Simulation summary

DFT-r2SCAN run on monoclinic HfO2 (P21/c), Lu on Hf's site next to a vacancy of O, on the O site with 3 Hf neighbours at a mean 2.08 Å, net spin 1 μB at charge 0 and 0 μB at charge -1 (remark: the host also self-traps holes; such values missed their lab check) finished: PL FWHM (0 K, hole capture, initial charge -1) = 0.47 eV